Relaxed structures from a DFT study of Au on Al's site at the Al core of the 30° Shockley partial in AlSb (F-43m)

They can include metastable forms and reference structures, such as a clean host or a free molecule. Learned potentials proposed many of the starting structures, and made any amorphous part.

The defect in the perfect supercell (Al287AuSb288, charge +1, net moment 3 μB), relaxed in r2SCAN with forces of up to 0.24 eV/Å left:
576
Lattice="22.7057 -21.4071 0 22.7057 21.4071 0 0 0 17.4789" pbc="T T T"
Sb 22.708 -18.73 0.001
Al 25.231 -17.84 0.001
Sb 17.662 -15.162 0.001
Sb 25.23 -15.163 0.001
Al 20.186 -14.27 0.001
Al 27.753 -14.274 0.001
Sb 12.615 -11.596 0
Sb 20.185 -11.594 0
Sb 27.751 -11.597 0.001
Al 15.138 -10.704 0
Al 22.708 -10.702 0
Al 30.276 -10.707 0.004
Sb 15.138 -8.028 0
Sb 22.709 -8.026 -0.001
Sb 30.281 -8.032 -0.001
Al 10.091 -7.138 0
Al 17.661 -7.136 0
Al 25.232 -7.133 0
Al 32.817 -7.138 0.009
Sb 10.092 -4.462 0
Sb 17.661 -4.46 0
Sb 25.23 -4.458 0
Sb 32.805 -4.463 0.001
Sb 40.368 -4.451 0.006
Al 5.047 -3.569 0
Al 12.615 -3.57 0
Al 20.183 -3.567 0
Al 27.753 -3.567 0
Al 35.33 -3.581 0.01
Sb 5.046 -0.894 0
Sb 12.614 -0.893 0
Sb 20.183 -0.891 -0.001
Sb 27.752 -0.892 0
Sb 35.326 -0.893 0.001
Sb 42.892 -0.888 0.003
Al 0.005 0.002 0.001
Al 7.569 -0.004 0
Al 15.137 -0.002 -0.001
Al 22.706 0.001 -0.001
Al 30.275 0 0.001
Al 37.848 0.002 0.005
Sb 7.568 2.673 0.001
Sb 15.136 2.676 -0.001
Sb 22.705 2.677 -0.001
Sb 30.274 2.675 0.001
Sb 37.845 2.679 0.002
Al 10.091 3.562 0
Al 25.228 3.568 0
Al 32.797 3.565 0.001
Al 40.37 3.569 0.002
Sb 10.089 6.239 0.002
Sb 25.227 6.244 -0.001
Sb 32.798 6.242 0
Al 12.612 7.127 0.001
Al 27.751 7.135 0
Al 35.321 7.135 0.001
Sb 12.608 9.807 0.006
Sb 27.75 9.811 -0.001
Al 30.274 10.702 0
Sb 30.274 13.378 -0.001
Sb 25.227 16.947 0
Al 20.19 17.845 0.002
Sb 15.106 13.403 0.054
Al 21.448 -17.837 2.186
Sb 21.446 -15.162 2.186
Sb 29.012 -15.166 2.186
Al 16.401 -14.27 2.186
Al 23.969 -14.271 2.186
Sb 16.4 -11.594 2.185
Sb 23.968 -11.595 2.185
Sb 31.533 -11.6 2.188
Al 11.353 -10.705 2.185
Al 18.923 -10.702 2.185
Al 26.491 -10.703 2.187
Sb 11.354 -8.029 2.185
Sb 18.924 -8.027 2.185
Sb 26.494 -8.028 2.183
Sb 34.057 -8.031 2.201
Al 13.877 -7.137 2.185
Al 21.447 -7.134 2.184
Al 29.017 -7.133 2.188
Al 36.574 -7.128 2.23
Sb 6.307 -4.462 2.184
Sb 13.877 -4.461 2.184
Sb 21.446 -4.458 2.185
Sb 29.016 -4.459 2.185
Sb 36.584 -4.455 2.201
Al 8.83 -3.571 2.184
Al 16.399 -3.569 2.184
Al 23.968 -3.566 2.185
Al 31.538 -3.569 2.187
Al 39.106 -3.561 2.192
Sb 1.263 -0.891 2.186
Sb 8.83 -0.895 2.185
Sb 16.399 -0.892 2.184
Sb 23.968 -0.891 2.185
Sb 31.537 -0.893 2.186
Sb 39.108 -0.887 2.19
Al 3.786 -0.001 2.186
Al 11.353 -0.004 2.185
Al 18.921 0.001 2.183
Al 26.49 0.001 2.185
Al 34.059 -0.002 2.189
Al 41.631 0.005 2.188
Sb 3.785 2.675 2.186
Sb 11.352 2.673 2.185
Sb 18.92 2.678 2.182
Sb 26.49 2.676 2.185
Sb 34.061 2.675 2.184
Sb 41.63 2.679 2.187
Al 6.307 3.565 2.186
Al 13.875 3.563 2.184
Al 21.444 3.569 2.183
Al 29.012 3.568 2.185
Al 36.583 3.569 2.188
Sb 13.874 6.241 2.186
Sb 21.443 6.245 2.182
Sb 29.013 6.243 2.185
Sb 36.583 6.245 2.185
Al 8.828 7.131 2.187
Al 16.393 7.136 2.179
Al 23.966 7.136 2.184
Al 31.536 7.134 2.185
Sb 16.393 9.819 2.183
Sb 23.965 9.812 2.183
Sb 31.536 9.81 2.185
Al 11.348 10.701 2.19
Al 18.917 10.707 2.179
Al 26.489 10.703 2.184
Sb 18.912 13.383 2.183
Sb 26.487 13.378 2.182
Al 21.442 14.276 2.179
Al 29.012 14.27 2.184
Sb 21.446 16.95 2.187
Al 23.971 17.841 2.185
Sb 22.707 -18.73 4.371
Al 25.23 -17.84 4.37
Sb 17.662 -15.161 4.37
Sb 25.228 -15.164 4.37
Al 20.185 -14.269 4.37
Al 27.75 -14.274 4.37
Sb 12.616 -11.595 4.37
Sb 20.184 -11.594 4.37
Sb 27.75 -11.598 4.371
Al 15.139 -10.703 4.37
Al 22.707 -10.702 4.37
Al 30.271 -10.706 4.372
Sb 15.139 -8.027 4.37
Sb 22.709 -8.027 4.369
Sb 30.27 -8.03 4.373
Al 10.091 -7.138 4.37
Al 17.663 -7.135 4.37
Al 25.231 -7.133 4.37
Al 32.789 -7.134 4.378
Sb 10.091 -4.462 4.369
Sb 17.661 -4.459 4.369
Sb 25.231 -4.459 4.37
Sb 32.797 -4.459 4.373
Sb 40.369 -4.455 4.373
Al 5.047 -3.569 4.37
Al 12.614 -3.571 4.369
Al 20.184 -3.566 4.369
Al 27.753 -3.566 4.37
Al 35.317 -3.559 4.38
Sb 5.046 -0.894 4.37
Sb 12.614 -0.894 4.369
Sb 20.183 -0.89 4.369
Sb 27.752 -0.891 4.37
Sb 35.321 -0.886 4.375
Sb 42.891 -0.889 4.371
Al 0.003 0.002 4.371
Al 7.569 -0.003 4.37
Al 15.137 -0.003 4.369
Al 22.706 0.001 4.369
Al 30.274 0 4.371
Al 37.844 0.006 4.373
Sb 7.568 2.673 4.37
Sb 15.137 2.674 4.369
Sb 22.705 2.677 4.369
Sb 30.275 2.675 4.37
Sb 37.845 2.68 4.372
Al 10.09 3.564 4.37
Al 17.658 3.567 4.366
Al 25.228 3.568 4.37
Al 32.797 3.567 4.37
Al 40.368 3.571 4.371
Sb 10.09 6.24 4.37
Sb 17.658 6.246 4.365
Sb 25.227 6.244 4.369
Sb 32.799 6.243 4.369
Al 12.612 7.131 4.37
Al 20.181 7.137 4.366
Al 27.751 7.135 4.37
Al 35.321 7.136 4.37
Sb 12.611 9.807 4.372
Sb 20.18 9.814 4.366
Sb 27.75 9.81 4.369
Al 15.132 10.701 4.37
Al 22.704 10.705 4.367
Al 30.274 10.701 4.37
Sb 15.144 13.375 4.394
Sb 22.702 13.38 4.366
Sb 30.273 13.377 4.369
Al 17.661 14.278 4.372
Al 25.228 14.272 4.366
Sb 25.229 16.947 4.37
Al 20.186 17.843 4.372
Al 21.446 -17.838 6.555
Sb 21.445 -15.162 6.555
Sb 29.012 -15.166 6.554
Al 16.401 -14.269 6.555
Al 23.968 -14.271 6.555
Sb 16.401 -11.594 6.555
Sb 23.967 -11.596 6.555
Sb 31.534 -11.599 6.554
Al 11.353 -10.705 6.555
Al 18.924 -10.702 6.555
Al 26.488 -10.704 6.555
Sb 11.353 -8.029 6.555
Sb 18.925 -8.026 6.555
Sb 26.488 -8.029 6.555
Sb 34.055 -8.03 6.556
Al 13.876 -7.137 6.554
Al 21.448 -7.133 6.555
Al 29.008 -7.134 6.556
Al 36.572 -7.129 6.554
Sb 6.307 -4.462 6.554
Sb 13.876 -4.461 6.554
Sb 21.446 -4.458 6.555
Sb 29.013 -4.459 6.556
Sb 36.582 -4.455 6.558
Al 8.83 -3.571 6.554
Al 16.399 -3.569 6.554
Al 23.969 -3.566 6.555
Al 31.534 -3.566 6.557
Al 39.105 -3.563 6.556
Sb 1.263 -0.891 6.555
Sb 8.83 -0.895 6.554
Sb 16.399 -0.893 6.554
Sb 23.968 -0.891 6.555
Sb 31.536 -0.891 6.557
Sb 39.106 -0.888 6.556
Al 3.786 -0.001 6.555
Al 11.352 -0.004 6.554
Al 18.921 0.001 6.553
Al 26.491 0 6.555
Al 34.056 0.005 6.557
Al 41.63 0.003 6.555
Sb 3.785 2.675 6.555
Sb 11.352 2.672 6.554
Sb 18.92 2.679 6.553
Sb 26.49 2.676 6.555
Sb 34.06 2.679 6.556
Sb 41.629 2.678 6.555
Al 6.307 3.565 6.554
Al 13.874 3.563 6.553
Al 21.443 3.569 6.553
Al 29.013 3.567 6.556
Al 36.583 3.572 6.556
Sb 13.874 6.239 6.553
Sb 21.442 6.246 6.552
Sb 29.013 6.242 6.555
Sb 36.583 6.246 6.555
Al 8.828 7.132 6.554
Al 16.396 7.13 6.552
Al 23.966 7.136 6.553
Al 31.536 7.132 6.555
Sb 16.399 9.806 6.551
Sb 23.964 9.812 6.553
Sb 31.536 9.809 6.555
Al 11.349 10.701 6.554
Al 18.92 10.705 6.552
Al 26.489 10.703 6.554
Sb 18.927 13.38 6.552
Sb 26.486 13.378 6.553
Al 21.448 14.275 6.553
Al 29.011 14.269 6.554
Sb 21.447 16.95 6.555
Al 23.97 17.841 6.555
Sb 22.707 -18.73 8.739
Al 25.23 -17.84 8.739
Sb 17.662 -15.161 8.74
Sb 25.229 -15.164 8.739
Al 20.185 -14.269 8.74
Al 27.75 -14.274 8.738
Sb 12.615 -11.596 8.74
Sb 20.185 -11.594 8.74
Sb 27.75 -11.598 8.738
Al 15.139 -10.703 8.74
Al 22.707 -10.702 8.739
Al 30.271 -10.706 8.737
Sb 15.139 -8.027 8.74
Sb 22.709 -8.027 8.741
Sb 30.271 -8.03 8.738
Al 10.09 -7.138 8.739
Al 17.662 -7.135 8.74
Al 25.232 -7.133 8.741
Al 32.79 -7.135 8.735
Sb 10.091 -4.463 8.739
Sb 17.661 -4.459 8.739
Sb 25.231 -4.459 8.741
Sb 32.799 -4.46 8.742
Sb 40.369 -4.456 8.738
Al 5.047 -3.569 8.739
Al 12.614 -3.571 8.739
Al 20.183 -3.566 8.739
Al 27.753 -3.567 8.741
Al 35.318 -3.562 8.738
Sb 5.046 -0.894 8.739
Sb 12.614 -0.895 8.739
Sb 20.183 -0.89 8.739
Sb 27.752 -0.892 8.741
Sb 35.322 -0.888 8.74
Sb 42.891 -0.89 8.739
Al 0.003 0.002 8.739
Al 7.569 -0.003 8.739
Al 15.137 -0.003 8.739
Al 22.706 0.001 8.739
Al 30.274 -0.001 8.742
Al 37.845 0.005 8.739
Sb 7.568 2.673 8.739
Sb 15.136 2.673 8.738
Sb 22.705 2.677 8.739
Sb 30.275 2.675 8.742
Sb 37.845 2.68 8.74
Al 10.091 3.563 8.738
Al 17.658 3.566 8.739
Al 25.228 3.568 8.739
Al 32.797 3.566 8.742
Al 40.368 3.571 8.739
Sb 10.09 6.24 8.738
Sb 17.659 6.244 8.738
Sb 25.227 6.244 8.739
Sb 32.799 6.242 8.742
Al 12.612 7.131 8.737
Al 20.181 7.136 8.738
Al 27.751 7.135 8.739
Al 35.321 7.136 8.74
Sb 12.612 9.807 8.736
Sb 20.18 9.813 8.738
Sb 27.75 9.811 8.739
Al 15.133 10.7 8.732
Al 22.704 10.704 8.739
Al 30.274 10.701 8.739
Sb 15.145 13.374 8.713
Sb 22.704 13.379 8.739
Sb 30.272 13.377 8.739
Al 17.662 14.276 8.733
Al 25.229 14.272 8.74
Sb 25.229 16.947 8.739
Al 20.186 17.843 8.738
Al 21.448 -17.837 10.924
Sb 21.446 -15.162 10.924
Sb 29.012 -15.167 10.922
Al 16.401 -14.271 10.924
Al 23.969 -14.271 10.924
Sb 16.4 -11.595 10.925
Sb 23.968 -11.595 10.924
Sb 31.533 -11.601 10.92
Al 11.353 -10.705 10.925
Al 18.923 -10.703 10.925
Al 26.491 -10.704 10.923
Sb 11.353 -8.029 10.924
Sb 18.924 -8.027 10.925
Sb 26.495 -8.028 10.928
Sb 34.06 -8.033 10.913
Al 13.876 -7.137 10.924
Al 21.446 -7.134 10.925
Al 29.019 -7.134 10.924
Al 36.579 -7.135 10.879
Sb 6.307 -4.462 10.924
Sb 13.876 -4.461 10.924
Sb 21.445 -4.458 10.924
Sb 29.017 -4.46 10.927
Sb 36.586 -4.46 10.918
Al 8.83 -3.571 10.924
Al 16.399 -3.569 10.924
Al 23.968 -3.566 10.925
Al 31.54 -3.57 10.928
Al 39.107 -3.562 10.92
Sb 1.263 -0.892 10.924
Sb 8.83 -0.895 10.924
Sb 16.398 -0.892 10.924
Sb 23.967 -0.891 10.924
Sb 31.538 -0.894 10.928
Sb 39.108 -0.888 10.922
Al 3.786 -0.001 10.924
Al 11.353 -0.004 10.924
Al 18.921 0.001 10.924
Al 26.49 0.001 10.926
Al 34.06 -0.005 10.925
Al 41.631 0.004 10.923
Sb 3.785 2.674 10.924
Sb 11.352 2.672 10.923
Sb 18.92 2.678 10.925
Sb 26.489 2.676 10.925
Sb 34.062 2.673 10.929
Sb 41.63 2.679 10.923
Al 6.307 3.564 10.923
Al 13.874 3.562 10.923
Al 21.443 3.569 10.924
Al 29.012 3.568 10.926
Al 36.583 3.569 10.924
Sb 13.874 6.24 10.921
Sb 21.442 6.245 10.924
Sb 29.012 6.243 10.925
Sb 36.583 6.245 10.925
Al 8.828 7.13 10.921
Al 16.395 7.133 10.923
Al 23.966 7.136 10.924
Al 31.535 7.134 10.925
Sb 16.395 9.813 10.918
Sb 23.965 9.812 10.924
Sb 31.536 9.81 10.925
Al 11.348 10.698 10.917
Al 18.918 10.705 10.923
Al 26.488 10.703 10.924
Sb 18.916 13.381 10.92
Sb 26.487 13.378 10.925
Al 21.443 14.275 10.925
Al 29.012 14.269 10.925
Sb 21.446 16.949 10.923
Al 23.97 17.84 10.924
Sb 22.708 -18.73 13.109
Al 25.232 -17.84 13.108
Sb 17.662 -15.162 13.109
Sb 25.23 -15.164 13.109
Al 20.186 -14.27 13.109
Al 27.753 -14.274 13.107
Sb 12.615 -11.597 13.11
Sb 20.185 -11.594 13.11
Sb 27.751 -11.597 13.108
Al 15.138 -10.704 13.109
Al 22.708 -10.702 13.109
Al 30.276 -10.708 13.104
Sb 15.138 -8.028 13.109
Sb 22.709 -8.027 13.11
Sb 30.284 -8.032 13.113
Al 10.091 -7.138 13.109
Al 17.661 -7.136 13.109
Al 25.232 -7.133 13.11
Al 32.821 -7.14 13.104
Sb 10.092 -4.462 13.109
Sb 17.661 -4.46 13.109
Sb 25.23 -4.458 13.11
Sb 32.807 -4.465 13.116
Sb 40.367 -4.455 13.105
Al 5.046 -3.57 13.109
Al 12.614 -3.57 13.109
Al 20.183 -3.567 13.109
Al 27.753 -3.567 13.111
Al 35.335 -3.587 13.11
Sb 5.045 -0.894 13.109
Sb 12.614 -0.893 13.109
Sb 20.183 -0.891 13.109
Sb 27.752 -0.892 13.11
Sb 35.328 -0.897 13.115
Sb 42.891 -0.889 13.107
Al 0.005 0.002 13.108
Al 7.569 -0.004 13.109
Al 15.137 -0.002 13.109
Al 22.705 0.001 13.109
Al 30.274 0 13.111
Al 37.848 0.002 13.106
Sb 7.568 2.673 13.108
Sb 15.136 2.676 13.108
Sb 22.705 2.677 13.108
Sb 30.274 2.675 13.111
Sb 37.845 2.679 13.11
Al 10.091 3.561 13.108
Al 17.658 3.57 13.109
Al 25.228 3.568 13.109
Al 32.797 3.565 13.111
Al 40.37 3.569 13.108
Sb 10.089 6.239 13.106
Sb 17.657 6.249 13.11
Sb 25.227 6.244 13.109
Sb 32.798 6.241 13.11
Al 12.612 7.126 13.105
Al 20.181 7.138 13.108
Al 27.75 7.135 13.109
Al 35.321 7.134 13.11
Sb 12.61 9.805 13.101
Sb 20.178 9.815 13.109
Sb 27.75 9.811 13.109
Al 15.123 10.715 13.102
Al 22.702 10.704 13.108
Al 30.273 10.702 13.109
Sb 15.109 13.394 13.058
Sb 22.699 13.38 13.11
Sb 30.274 13.378 13.109
Al 17.639 14.278 13.104
Al 25.225 14.271 13.11
Sb 25.227 16.946 13.109
Al 20.188 17.843 13.107
Al 21.45 -17.837 15.294
Sb 21.447 -15.161 15.294
Sb 29.01 -15.168 15.294
Al 16.401 -14.272 15.294
Al 23.971 -14.271 15.294
Sb 16.4 -11.595 15.294
Sb 23.97 -11.595 15.294
Sb 31.523 -11.606 15.294
Al 11.353 -10.705 15.294
Al 18.923 -10.703 15.294
Al 26.494 -10.703 15.294
Sb 34.054 -8.061 15.3
Sb 11.353 -8.029 15.294
Sb 18.923 -8.027 15.294
Sb 26.496 -8.027 15.294
Al 13.876 -7.137 15.294
Al 21.446 -7.134 15.294
Al 29.021 -7.133 15.295
Au 36.596 -7.148 15.283
Sb 6.307 -4.462 15.294
Sb 13.876 -4.461 15.294
Sb 21.445 -4.459 15.294
Sb 29.017 -4.459 15.295
Sb 36.608 -4.449 15.306
Al 8.831 -3.57 15.294
Al 16.399 -3.569 15.294
Al 23.968 -3.566 15.294
Al 31.541 -3.571 15.297
Al 39.126 -3.556 15.294
Sb 1.261 -0.892 15.294
Sb 8.83 -0.894 15.294
Sb 16.399 -0.892 15.293
Sb 23.967 -0.891 15.294
Sb 31.537 -0.895 15.296
Sb 39.11 -0.875 15.295
Al 3.786 -0.002 15.294
Al 11.353 -0.003 15.294
Al 18.921 0.001 15.293
Al 26.49 0.001 15.294
Al 34.06 -0.007 15.296
Al 41.64 0.006 15.294
Sb 3.784 2.674 15.294
Sb 11.352 2.675 15.293
Sb 18.921 2.678 15.293
Sb 26.49 2.676 15.294
Sb 34.061 2.672 15.295
Sb 41.63 2.682 15.294
Al 6.308 3.562 15.294
Al 13.875 3.566 15.293
Al 21.444 3.569 15.293
Al 29.012 3.568 15.295
Al 36.583 3.566 15.295
Sb 13.874 6.246 15.293
Sb 21.442 6.246 15.293
Sb 29.012 6.243 15.294
Sb 36.583 6.243 15.295
Al 8.83 7.121 15.293
Al 16.392 7.146 15.292
Al 23.966 7.136 15.293
Al 31.535 7.134 15.294
Sb 16.386 9.831 15.29
Sb 23.965 9.812 15.293
Sb 31.536 9.81 15.294
Al 11.352 10.673 15.292
Al 18.914 10.709 15.292
Al 26.488 10.703 15.293
Sb 18.898 13.385 15.291
Sb 26.488 13.379 15.293
Al 21.432 14.273 15.292
Al 29.012 14.27 15.294
Sb 21.441 16.948 15.294
Al 23.968 17.839 15.294
Al 17.658 3.57 17.476
Sb 17.657 6.25 17.474
Al 20.181 7.138 17.477
Sb 20.178 9.815 17.474
Al 15.12 10.721 17.472
Al 22.703 10.704 17.477
Sb 22.699 13.38 17.475
Al 17.638 14.284 17.473
Al 25.225 14.272 17.477
